DFT results

At the hybrid DFT (HSE06) level, Sr₂TiSnO₆ (space group #87) (remark: doubtful: the cell and its end members may not have kept one structure) shows a ΔH_mix relative to SrTiO₃ (I4/mcm) and SrSnO₃ (I4/mcm) of 4.826 meV per atom.